Simulation summary

When Ba2NbPbO6 (P4/mmm) is calculated with MACE-MPA-0 (machine-learned potential), the lowest q = 0 optical phonon frequency ν$_{opt}$ (minus sign if imaginary) is -237.8 1/cm.
When Al4AsSb3 (P-43m) is calculated with PET-OMat-S (machine-learned potential), the lowest q = 0 optical phonon frequency ν$_{opt}$ (minus sign if imaginary) is 67.35 1/cm.